Calculated properties

Within HSE06, the La_Zr-La_Hf associate in HfZrO4 (Pc, No. 7) (polar orthorhombic phase, Hf and Zr in alternate (001) planes, charge -1, spin 1/2, about C1 symmetry, nucleus: La with 8 O at 2.21 to 3.02 Å, part of the defect, 4.71 Å from the atom with the most spin) (remark: this charge is never the stable one; the defect's images may have set the spin's place; the isotropic part lacks core polarization) is found to have a principal ¹³⁹La hyperfine value (smallest in size) of 13.7 MHz, a principal ¹³⁹La hyperfine value (middle in size) of 13.8 MHz and a principal ¹³⁹La hyperfine value (largest in size) of 58.9 MHz.
Within r2SCAN, Sb-for-Si substitution at the metastable coincidence interface of tetragonal MoSi2(110) and O-terminated low quartz SiO2(0001) (solute on the most open Si site, one per 1.59 nm², 9:7 cell match, 19° rotation, SiO2 strain 4.4% and 4%) (remark: not checked against measurements; an idealized interface, with no sites tried inside the SiO2; the partner has distorted; the clean interface may be only metastable; the host has moments that may be an artifact) is found to have a segregation energy from a substitutional site in bulk MoSi2 (negative if bound) of -1.86 eV.
Within r²SCAN + harmonic transition-state theory, interstitial Cl (Cl_i) diffusion in Ta2AlC (P63/mmc, No. 194) (slowest axis ∥ [001]) (remark: not checked against measurements) is found to have a log10 of the diffusivity in m²/s (100 °C) of -93.1, a log10 of the diffusivity in m²/s (400 °C) of -54.1, a log10 of the diffusivity in m²/s (800 °C) of -36.1, an activation energy of diffusion (Arrhenius slope at 400 °C) of 6.47 eV and a log10 of the diffusion prefactor D0 in m²/s (400 °C) of -5.7.
Ge on Al's site next to Mg on Al's site in wurtzite AlN (P63mc) (charge +1, spin 1/2, about Cs symmetry, nucleus: N with 3 Al at 1.91 Å and 1 Mg at 2.20 Å, with the most spin) was studied in HSE06, where its net p spin on the atom (in its PAW sphere) equals 0.429 electrons.
Within PBEsol, the band of the O-H stretch of hydrogen-bonded OH bonded to Hf and Si (one mode per cell) at the reacting site before the step O-HfCl3* + glycol → O-HfCl2(OCH2CH2OH)* + HCl (earlier: HfCl4 binds at O-H and loses Cl as HCl) on α-cristobalite SiO2(101) surface with 4.9 single silanol groups per nm² (slab model with a cell area of 1.6 nm²) (remark: such values missed their lab check in r2SCAN+rVV10) is found to have a harmonic wavenumber of 3267 cm-1.
Within ωB97M-V/SMD//B3LYP-D4, the second transition state in the aqueous oxidation of the Ge-Ge bond of GeH(GeH3)(OH)-GeH3 (a cluster model of germanium) by H2O2 with HF (3 further explicit waters, etchant at 1 mol/L, its parts already together, multistep oxidation; at this point: Ge-O forms, Ge-Ge breaks, O-O breaks and H transfer) is found to have a Ge-Ge Wiberg bond order (bond to the leaving group) of 0.74, an intrinsic atomic orbital charge on the central Ge of 0.66 e and an intrinsic atomic orbital charge on the leaving Ge of 0.28 e.
Within r²SCAN+rVV10//rev-vdW-DF2, the elementary step CH3OH* → CH3* + OH* on the Ir(211) surface precovered by acetylacetonate (1.6 per nm²) (1.82 nm² cell, acac: acetylacetonate) (remark: the same calculation in rev-vdW-DF2 missed its lab check on clean surfaces' barriers; the layer has a lower arrangement that the search missed; the barrier may be too high, as the path starts above the reactants' lowest state; the search may have missed a lower arrangement of the layer; the clean surface's cell may differ in width) is found to have an energy of the transition state less that on the clean surface, both relative to the gas of 0.13 eV.
An In atom (bonded to 6 O; 3.57 Å from the defect) at an O vacancy (charge 0; the missing O was bonded to 2 In and 2 Zn; nearest metals In at 1.4 Å, Zn at 1.7 Å, In at 2.6 Å, Zn at 2.7 Å and Zn at 3.0 Å) in In-Zn-O in the amorphous phase (In:Zn at. ratio 1:1) was studied in r2SCAN (remark: such values missed their lab check, which had only other elements; a learned potential made the glass; it may ionize in a larger cell), where its quadrupole coupling C_Q of ¹¹⁵In equals -182 MHz and its field-gradient asymmetry η equals 0.80.
Within r2SCAN, a P_Ga center in 3C-GaP (μ_tot(q = +2) = 0 μB, μ_tot(q = +1) = 1 μB) (remark: other motions may carry the capture; such barriers missed their lab check, and real ones can be far lower) is found to have a Marcus capture barrier (electron capture at charge +2) of 0.39 eV.
antipolar orthorhombic (Pbca) ZrO2 with Sr on 3.12% of the cation sites and Mo on 3.12% of the cation sites (stress-free, one quasi-random Zr30SrMoO64 cell) was studied in r2SCAN (remark: not checked against measurements), where its shortest edge of the pseudocubic cell equals 5.057 Å, its middle edge of the pseudocubic cell equals 5.112 Å and its longest edge of the pseudocubic cell equals 5.275 Å.
The band of the Ge-H stretch of GeH bonded to three Ge (one mode per cell) at the reacting site after the step AsH3(g) → AsH2* + H* (at the two atoms of one dimer (bare Ge and bare Ge)) on clean Si(001)-2×1, with its top two layers of Ge (slab model with a cell area of 2.4 nm²) was studied in PBEsol (remark: not checked against measurements; the product may have lower forms), where its infrared intensity (per cell, field normal to the surface) equals 15 km/mol.
an extra B atom in amorphous TiSi (mean over cells, without zero-point energy) was studied in RPBE on rescaled r²SCAN geometries (remark: not checked against measurements; a learned potential made the glass), where its solution energy at the most stable site (per atom, from α-rhombohedral B) equals -0.65 eV.
Within r²SCAN on HSE06 geometries, the O_i-Hf_Ga associate in beta-Ga2O3 (C2/m, No. 12) (charge 0, spin 1/2, on the Ga site with 6 O at a mean 2.00 Å, about C1 symmetry, nucleus: O with 3 Ga at 1.84 to 1.94 Å, 2.2 Å from the atom with the most spin) (remark: this charge is never the stable one; in a test radical the isotropic part was over 25% off the all-electron value) is found to have an isotropic ¹⁷O hyperfine coupling a of -50.2 MHz and an axial ¹⁷O hyperfine coupling b (A∥ = a + 2b) of -25.1 MHz.
The Mn-Mn pair (Mn on Mo's site) in Mo (Im-3m) (108-site supercell, 4.48 Å apart, on lattice sites 4.46 Å apart, sharing 2 host neighbours, parallel moments) was studied in r2SCAN (remark: this method missed its lab check on indium's pairs in Cu and Ag; the functionals find different magnetic states; this functional magnetizes the host in some of these cells, perhaps spuriously), where its binding energy (positive if they attract) equals -0.010 eV.
The Ta_Hf-Sc_Hf associate in monoclinic HfO2 (charge -1, spin 1/2, about C1 symmetry, nucleus: Ta with 7 O at 2.01 to 2.24 Å, part of the defect and with the most spin) was studied in r²SCAN on HSE06 geometries (remark: transition-metal guests' couplings missed their lab check; the orbital term is left out, and may be large; the isotropic part lacks core polarization; in a test radical the isotropic part was over 25% off the all-electron value), where its axial ¹⁸¹Ta hyperfine coupling b (A∥ = a + 2b) equals -58.8 MHz.
gaseous GeFBr3 (name: tribromofluorogermane) was studied in G0W0@ωB97X-D3(BJ)//ωB97X-D3(BJ) (remark: not checked against measurements), where its binding energy of occupied level 9 (counted from the highest, with levels of like energy grouped) equals 24.9 eV, its binding energy of occupied level 10 (counted from the highest, with levels of like energy grouped) equals 25.7 eV and its binding energy of occupied level 11 (counted from the highest, with levels of like energy grouped) equals 36.7 eV.
a normal near-interface Si-O bond in the o-HfO2(100) on a-SiO2 system (0.6 Å into the amorphous SiO2 from interface 1, total charge 0, reaction: Si-O + H2 → Si-H + H-O) was studied in r2SCAN (remark: one path at one site in one model; may include a change elsewhere in the stack; not checked against measurements), where its forward barrier equals 2.83 eV, its reverse barrier equals 0.57 eV and its reaction energy (final less initial state) equals 2.25 eV.
Within transition-state theory on r²SCAN+rVV10, the reaction H2S → SH* + H* (dissociative adsorption) on bare InP(110) (1.47 nm² cell) (remark: this method missed its lab check on barriers) is found to have a log10 of the rate of crossing the barrier in s⁻¹ (from the gas at 1 Torr, per free site, 200 °C) of 2.8, a log10 of the rate of crossing the barrier in s⁻¹ (from the gas at 1 Torr, per free site, 300 °C) of 2.8, a log10 of the rate of crossing the barrier in s⁻¹ (from the gas at 1 Torr, per free site, 400 °C) of 2.7, a log10 of the rate constant of crossing the barrier in s⁻¹ (from the adsorbed state, 100 °C) of 2.4, a log10 of the rate constant of crossing the barrier in s⁻¹ (from the adsorbed state, 200 °C) of 4.6 and a log10 of the rate constant of crossing the barrier in s⁻¹ (from the adsorbed state, 300 °C) of 6.1.
The reaction SiH2Cl2(g) → SiH2Cl* + Cl* (dissociative adsorption; SiH2Cl goes to the N rest atom and Cl to the Ga adatom) at an adatom and the nearest rest atom (bare Ga and bare N) on 2×2 Ga adatom structure of clean GaN(000-1) (1.05 nm² simulation cell) was studied in r²SCAN+rVV10 (remark: not checked against measurements), where its adsorption energy before reaction (negative if bound) equals -0.82 eV and its reaction energy (from the separated reactants to the product) equals -3.59 eV.
Within r²SCAN+rVV10, a Ba_As center in As2Se3 (C2/m, No. 12) (Wyckoff position 4i, 6-fold coordinated by Se, average bond length 2.68 Å) is found to have a distance from the Ba atom to its nearest neighbour, Se (charge +1) of 3.06 Å, a displacement of the Ba atom from the lattice site (charge +1) of 1.41 Å, a distance from the Ba atom to its nearest neighbour, Se (charge -1) of 3.01 Å and a displacement of the Ba atom from the lattice site (charge -1) of 0.98 Å.
Within a mean-field microkinetic model on RPBE//rev-vdW-DF2 (worse than guessing on published processes), nickel thermal ALD on the Ni(111) surface by alternating NiCl2 and Si2H6 pulses (doses: 10 Pa for 2 s then 100 Pa for 10 s, with 5 s purges) (remark: this model missed its lab check; growth may be false or begin too cold, as the functionals may put it too far downhill; some by-products' volatility is assumed) is found to have a lowest temperature of the ALD window (scanned from 50 to 400 °C) of 225 °C and a highest temperature of the ALD window (scanned from 50 to 400 °C) of 400 °C.
an unsupported 6-cation-layer HfO2 (001) slab cleaved from the monoclinic P21/c phase (2×1 cell, bare, 1 Mg on Hf sites and 1 O vacancy per 53 Å² cell, dopants in the middle layers) was studied in PBEsol on r²SCAN+rVV10 geometries (remark: not checked against measurements), where its solution energy (taking up rock-salt MgO and giving off monoclinic HfO2) equals 1.940 eV per Mg and its magnitude of the change on doping in the vacuum-level step equals 0.59 eV.
Within PBEsol, Cl/Pt(100) (single adatom) (remark: the same calculation in r2SCAN+rVV10 missed its lab check on barriers) is found to have a hopping diffusion barrier in the easiest direction of 0.217 eV.
Within ωB97M-V/C-PCM//B3LYP-D4 with no outer waters and a literature proton hydration energy, the aqueous-phase deprotonation [Cr(C2H7O7P2)(H2O)5]²⁺ → [Cr(C2H6O7P2)(H2O)4]⁺ + H⁺ + H2O (ligand, in any protonation state: 1-hydroxyethane-1,1-diphosphonate) (remark: the same calculation in ωB97M-V/SMD missed its lab check) is found to have a pKa at 25 °C of -12.6.
Within r²SCAN-D4/SMD//B3LYP-D4 with 12 explicit outer waters, the reaction [Mo(H2O)6]³⁺ + C2O4²⁻ ⇌ [Mo(C2O4)(H2O)4]⁺ + 2 H2O in aqueous solution (ligand, in any protonation state: oxalate) (remark: the same calculation in ωB97M-V/SMD missed its lab check; the method's mean absolute error on like measurements is 2.9 log units) is found to have a log10 of the binding constant at 25 °C of 12.5.
an extra Nb atom in amorphous Hf41Si11N48 (relaxed from the largest voids, mean over sites) was studied in PBEsol on r²SCAN geometries (remark: the same calculation in r2SCAN missed its lab check; a learned potential made the glass; single hops understate the barrier to diffusion), where its barrier of the easiest single hop equals 1.60 eV and its solution energy at the easiest hop's saddle (against bulk Nb) equals 1.89 eV.
A Si atom (bonded to 4 O at 1.60 to 1.63 Å; bonded to the added O; 1.7 Å into the amorphous SiO2 from the SiO2/HfO2 interface nearest the channel's upper face) at interstitial O (charge -2; 3.1 Å into the amorphous SiO2 from the SiO2/HfO2 interface nearest the channel's upper face) in a stack of Si(001)/SiO2/HfO2 stack was studied in PBEsol ΔSCF on HSE06 geometries (remark: atoms' shifts narrowly missed their lab check; one small model of the interface; includes a wider rearrangement of the stack; atoms move off their sites; the frozen core made Si's shifts 12% too large in test molecules), where its core-level Si 2p binding-energy shift (relative to the same atom without the defect) equals -0.54 eV, its initial-state part of the Si 2p shift (relative to the same atom without the defect) equals -0.61 eV and its final-state (screening) part of the Si 2p shift (relative to the same atom without the defect) equals 0.07 eV.
A Hf_Y center in cubic Y2O3 (Ia-3, No. 206) (charge 0, spin 1/2, on the Y site with 6 O at a mean 2.28 Å, about C1 symmetry, nucleus: Y with 6 O at 2.23 to 2.43 Å, with the most spin) was studied in r²SCAN on HSE06 geometries (remark: hardly checked against measurements for such a metal; the orbital term is left out, and may be large; the isotropic part lacks core polarization), where its isotropic ⁸⁹Y hyperfine coupling a equals -33.4 MHz and its axial ⁸⁹Y hyperfine coupling b (A∥ = a + 2b) equals -3.71 MHz.
Within RPBE on r²SCAN geometries, Mg migration by the interstitial mechanism in ZrB2 (P6/mmm) (remark: not checked against measurements) is found to have a migration barrier (within the (001) plane) of 2.57 eV, a migration barrier (in all three dimensions) of 3.15 eV, an energy of the true interstitial above the lowest form, where it takes a host atom's site of 2.09 eV and a migration barrier as a true interstitial, never resting on a host atom's site of 0.49 eV.
Ca on Zr's site next to a vacancy of O in monoclinic ZrO2 (P21/c) (charge -1, spin 1/2, on the O site with 3 Zr at a mean 2.09 Å, about C1 symmetry, nucleus: Zr with 7 O at 2.06 to 2.27 Å, 3.4 Å from the atom with the most spin) was studied in HSE06 (remark: hardly checked against measurements for such a metal; the orbital term is left out, and may be large; the isotropic part lacks core polarization), where its axial ⁹¹Zr hyperfine coupling b (A∥ = a + 2b) equals 0.45 MHz.
oxygen interstitial close to the amorphous Al2O3/amorphous In3GaZn2O8 interface (2.5 Å into the amorphous In3GaZn2O8 from interface 2, bonded to 1 Ga + 2 In + 1 Zn at charge +1, bonded to 3 In + 1 Zn at charge -2) was studied in HISS (remark: one site in one model; the glass itself may hold the carrier; the same calculation in HSE06 missed its lab check), where its transition level above valence band of amorphous In3GaZn2O8 (0/-2) equals 2.41 eV.
Within B3LYP-D4/C-PCM with no outer waters, the [Ge(C2H4NO2)2(OH)4]²⁻ dianion in the aqueous phase (octahedral, singlet, ligand bound by 2 amine N; ligand, in any protonation state: glycinate) is found to have a shortest bond length from Ge to the ligand's amine N of 2.072 Å, a longest bond length from Ge to the ligand's amine N of 2.148 Å, a shortest bond length from Ge to hydroxide of 1.872 Å and a longest bond length from Ge to hydroxide of 1.896 Å.